Computed values

Compound & Symmetry & System & Theory & Remark & Conduction-band effective mass [m_0] & experiment \\
\hline
F & I4/m & at 4 GPa & vdW-DF-cx & - & 2.53 & - \\
Cs6 F2 O8 S1 Te1 & F$\bar{4}$3m, #216 & biaxially strained by -3% in the (111) plane & DFT-HSE06 & - & 0.75 & - \\
Ba1 P10 Si7 & P1, #1 & - & DFT-r2SCAN & - & 0.35 & - \\
C6 Cl2 N4 S2 & P2$_{1}$/c, #14 & P = 6 GPa & r2SCAN+D3(BJ) & - & 1.21 & - \\
C14H12O8S4 & P-1 & at 3 GPa & rVV10 & doubtful & 4.03 & - \\
Ga2 In1 Se2 Te1 & - & 2D sheet, +2% in-plane uniaxial strain perpendicular to the shortest lattice vector & DFT-PBEsol & - & 0.15 & - \\
Sr3Al2O6 & I4/mmm & -2.4% biaxial strain in the (100) plane & DFT-PBEsol & - & 0.58 & - \\
Al3 In1 P3 Sb1 & Pmm2, #25 & - & DFT-PBEsol & doubtful & 0.30 & - \\
C6H4ClN3 & P-1 & at 1 GPa & rVV10 & - & 3.36 & - \\
Al1 B3 Ga4 P8 & Pmm2, #25 & - & DFT-r2SCAN & - & 0.36 & - \\
Ge2 Li2 Se3 & C2/m, #12 & - & DFT-PBEsol & - & 0.35 & - \\
Cs2 I5 Sc1 & P4/mmm, #123 & - & DFT-HSE06 & doubtful & 2.33 & - \\
NaLi2AcBi2 & P-3m1 & - & DFT-HSE06 & - & 0.38 & - \\
Cd1 Pb1 S2 & P3m1, #156 & - & DFT-PBEsol & - & 0.39 & - \\
C$_{6}$H$_{8}$I$_{2}$N$_{2}$Ni & P2/c, #13 & - & rVV10 & - & 1.76 & - \\
C6H6In2F2S4 & P-1 & at 1 GPa & r2SCAN+D3(BJ)-ATM+SOC & - & 0.67 & - \\
As3 Be4 Cs1 & P4/mmm, #123 & - & mTASK & - & 0.36 & - \\
ZnSnGeO5 & C2/c & - & vdW-DF-cx & - & 0.26 & - \\
C$_{10}$H$_{6}$Tl$_{2}$F$_{4}$N$_{4}$ & C2/m, #12 & P = 2 GPa & N12 & - & 1.84 & - \\
orthorhombic BaTiO$_{3}$ & - & +3% shear, axes [010] and [100] & DFT-r2SCAN & - & 0.84 & unstrained BaTiO3 (P4mm): electron mass = 6.5 m_e \\
Al4 In1 P2 Sb3 & Imm2, #44 & -0.75% uniaxial strain parallel to [001] & DFT-r2SCAN & - & 0.40 & - \\
N-Nb$_{2}$O$_{5}$ & - & biaxially strained by +3% in the (100) plane & DFT (LDA) & - & 0.61 & unstrained Nb2O5 (phase not stated): electron mass = 3 m_e (density-of-states) \\
Ba2SeH2 & I4/mmm & -0.8% uniaxial strain along [100] & WC & - & 0.43 & - \\
MgHg2ZnTe4 & P-4m2 & -1% uniaxial strain along [001] & DFT-PBEsol & - & 0.04 & - \\